First-principles data

Task: estimate the r2SCAN+rVV10 result for a surface Si atom (bonded to 3 O, and to F of the adsorbate; 1.2 Å below the adsorbate-free surface's top heavy atom) beside reacted F2 (split into 2 × F (on Si)) on dehydrated amorphous SiO2 with strained, exposed Si sites and 1.4 free OH/nm² (adsorbed at a surface density of 0.69 × 10¹⁴ per cm²) (remark: one small patch, and a learned potential made the glass; the surface is metastable, as it has a lower form; other products may be lower).
Answer: shortest bond length Si-O 1.61 Å, longest bond length Si-O 1.66 Å and bond length Si-F (to the adsorbate) 1.57 Å